First-principles data

Formula & Symmetry & Functional & Shear modulus G [GPa] & Young's modulus (Y) [GPa] & Poisson's ratio σ & Theoretical density [g/cm³] & K [GPa] & A^U \\
\hline
Y$_{2}$Ir$_{2}$In & Immm, No. 71 & r2SCAN meta-GGA & 39.3 & 106 & 0.35 & 10.5 & 118 & 0.61 \\
ScAuZn$_{2}$ & F$\bar{4}$3m, No. 216 & r2SCAN meta-GGA & 25.7 & 71.4 & 0.39 & 9.35 & 108 & 4.5 \\
LaNiRuGe$_{2}$ & I$\bar{4}$m2, No. 119 & r2SCAN meta-GGA & 65.5 & 166 & 0.27 & 8.15 & 115 & 0.69 \\
TlGeI3 & Pnma & r²SCAN+rVV10 & 10.5 & 27.2 & 0.29 & 6.09 & 21.3 & 1.3 \\
CaPtAuAl2 & P4/nmm & r2SCAN meta-GGA & 21.6 & 60.6 & 0.40 & 8.29 & 99.7 & 0.76 \\
Ti5InSb2 & I4/mcm & r2SCAN meta-GGA & 65.5 & 166 & 0.27 & 6.66 & 120 & 0.30 \\
Mn2TiS4 & Cm & r2SCAN meta-GGA & 32.3 & 81.9 & 0.27 & 3.71 & 58.9 & 0.23 \\
CaFeAl$_{4}$ & Pmma, No. 51 & r2SCAN meta-GGA & 57.2 & 136 & 0.19 & 3.17 & 72.6 & 0.65 \\
ordered AgGa$_{0.5}$Al$_{0.5}$ & C2/c, No. 15 & r2SCAN meta-GGA & 36.7 & 97.2 & 0.32 & 7.79 & 91.5 & 0.25 \\
CaNi$_{2}$Al$_{2}$ & P4/nmm, No. 129 & r2SCAN meta-GGA & 25.8 & 70.7 & 0.37 & 4.21 & 92.3 & 0.77 \\
HfRhSn & P$\bar{6}$2m, No. 189 & r2SCAN meta-GGA & 60.0 & 160 & 0.34 & 11.9 & 160 & 0.87 \\
CaGeF$_{6}$ & R$\bar{3}$, No. 148 & r2SCAN meta-GGA & 18.0 & 36.0 & 0.00 & 3.28 & 8.4 & 7.9 \\